triclinic La18Ir3Co2Ni [P-1, no. 2]
functional: HSE06
remark: doubtful: it includes the strain energy of another functional's geometry
mixing energy relative to La6IrCo and La6IrNi in the R-3 structure: -0.975 meV per atom